Calculated properties

At the DFT-HSE06 level, an orthorhombic ordered Cd$_{0.8}$Zn$_{0.2}$S(100) slab in Imm2 (8.1 Å film) shows an electron affinity of 3.84 eV.
At the DFT-r2SCAN level, rhombohedral Al$_4$PtSi in R$\bar{3}$m shows a lattice constant a of 4.226 Å and a lattice constant c of 20.37 Å.
At the DFT-r2SCAN level, tetragonal Al$_3$Ni$_2$Rh in P4/mmm shows a volume of 12.3 Å³/atom.
According to AM05, Bi at the Te position in cubic Ag$_3$Te$_4$V in P$\bar{4}$3m (1 in 16) (remark: doubtful: it includes the strain energy of another functional's geometry) has a substitution energy of 1.37 eV.
At the DFT-r2SCAN level, Ag at the Ru position in tetragonal CuNbRu$_2$ in P4/mmm (1 in 16) shows a substitution energy of 0.60 eV.
At the PBEsol+DMFT level, the (11-20) surface of Ta2NbVN4 in P-6m2 (5.8 Å film) shows a largest lasting moment of a d shell in the paramagnet of 0.897 μB, a largest instantaneous moment of a d shell of 1.919 μB and a mass enhancement of the quasiparticles of 1.425.
According to DFT-r2SCAN, Na at the Ca position (site 2 of 3) in tetragonal ordered Sr$_{0.5}$Ca$_{2.5}$Mg$_2$ in P4/mmm (1 in 20) has a substitution energy of 0.45 eV.
According to DFT-HSE06, a hexagonal Al$_6$FeGe$_2$(10$\bar{1}$0) slab in P$\bar{6}$2m (17.5 Å film) has a calculated band gap of 0.00 eV.